[GGA-PBEsol] interstitial H at the coincidence interface of C54 TiSi2(001) with Ta-terminated WC-type TaN(0001), one solute atom per 1.38 nm², matched at 7:19 surface cells, rotated by 4.2°, TaN strained by -1.2% and -1.8%, with a the shortest axis and c the longest (remark: not checked against measurements; an idealized interface, with no sites tried inside the TaN): segregation energy from an interstitial site in bulk TiSi2 (negative if bound) (most stable site) = -0.64 eV